Computed values

Calculations on the etch step (*O)4Si + HF(g) → (*O)3SiF + *OH (HF breaking the Si-O back bond) on bare α-quartz SiO2(0001), closed by siloxane bridges (1.44 nm^2 surface supercell) with HSE06-D3(BJ)//r²SCAN+rVV10 (remark: r2SCAN+rVV10 missed its lab check on barriers; a higher saddle may lie on the way) yield an activation energy from the adsorbed state of 1.92 eV, a transition state energy with respect to the separated reactants of 1.69 eV and a reverse barrier from an intermediate of 0.56 eV. With HSE06-D3(BJ)//r²SCAN+rVV10, we obtain for the reaction Br* + H* → HBr(g) (recombinative desorption) at two neighbouring rebonded atoms at a step's foot (Si-Br and Si-H) on Si(001)-(2×1) with SB steps having rebonded edges and Cl passivation away from the reaction site (periodic surface cell, 4.73 nm²) (remark: r2SCAN+rVV10 missed its lab check on barriers; the saddle may be that of another motion) a ΔE‡ of 2.86 eV, a reverse barrier height with respect to the products in their adsorbed state of 0.05 eV and a max(Ej − Ei) over all states i and later states j of the reaction path, including the desorbed state of 3.25 eV.